{"formula": "CuPdRh2Sc4", "sg": "R-3m", "xc": "r²SCAN", "formation energy [eV per atom]": -0.82}
{"formula": "V2AuGa", "sg": "P4/mmm", "xc": "r²SCAN", "number of electrons in occupied 3d states per V atom": 3.9, "centroid of the occupied V 3d PDOS (EF = 0) [eV]": -1.49, "number of electrons in occupied 5d states per Au atom": 9.5, "centroid of the occupied Au 5d PDOS (EF = 0) [eV]": -5.52, "number of electrons in occupied 4s states per Ga atom": 1.3, "centroid of the occupied Ga 4s PDOS (EF = 0) [eV]": -7.16}
{"formula": "Ti2AgIn4", "sg": "I4/mmm", "xc": "r²SCAN", "remark": "elastically unstable", "ρ_calc [g/cm3]": 7.22}
{"formula": "Mn3MoV2", "sg": "P4/mmm", "xc": "r²SCAN", "magnitude of e²qQ/h at the Mo site [MHz]": 0.591, "Mo NQR frequency ν_NQR (highest line) [MHz]": 0.177}
{"formula": "IrLa2Ge", "sg": "P2_1/m", "xc": "r²SCAN", "first-neighbor distance r(Ir–Ge) [Å]": 2.74, "first-neighbor distance r(La–Ir) [Å]": 2.97}
{"formula": "Bi2LaCs3Se6", "sg": "C2/m", "xc": "r2SCAN+rVV10 shifted to the HSE06 gap", "long-wavelength refractive index": 2.67, "ion-clamped dielectric constant": 7.13, "refractive index n (λ = 589 nm)": 2.99, "optical birefringence (λ → ∞)": 0.187, "birefringence Δn at 589 nm": 0.301, "direct optical absorption onset E_onset at 1 μm⁻¹ [eV]": 2.94}
{"formula": "C17H15BrO2", "sg": "P2_1", "xc": "r2SCAN+rVV10", "average volume of carbon atoms by Bader partitioning [Å³]": 10.1, "average volume of hydrogen atoms by Bader partitioning [Å³]": 6.3, "average volume of oxygen atoms by Bader partitioning [Å³]": 14.8, "average volume of bromine atoms by Bader partitioning [Å³]": 36.5}
{"formula": "K3LiPb2O6", "sg": "C2/m", "xc": "r²SCAN", "electron effective mass in a direction tilted 4 degrees from the a axis [m0]": 0.38, "me* along b [m0]": 0.40, "effective mass of electrons at an angle of 4° to the normal of the ab plane [m0]": 0.53}
{"formula": "Ba6Sb2PS", "sg": "P21/c", "xc": "r2SCAN+rVV10", "number of electrons in occupied 5p states per Ba atom": 6.0, "centroid of the occupied Ba 5p PDOS (EF = 0) [eV]": -14.41, "number of electrons in occupied 5s states per Sb atom": 1.8, "centroid of the occupied Sb 5s PDOS (EF = 0) [eV]": -8.80, "number of electrons in occupied 5p states per Sb atom": 4.9, "centroid of the occupied Sb 5p PDOS (EF = 0) [eV]": -2.00}
{"formula": "Ca2Ni4IrSb3", "sg": "P-4m2", "xc": "r²SCAN", "formation energy [eV per atom]": -0.44}
{"formula": "Zn4TiSc5", "sg": "P4/mmm", "xc": "r²SCAN", "density of states at the Fermi level [per eV per atom]": 0.69}
{"formula": "CaTiAs", "sg": "P4/nmm", "xc": "r²SCAN", "formation energy [eV per atom]": -1.01}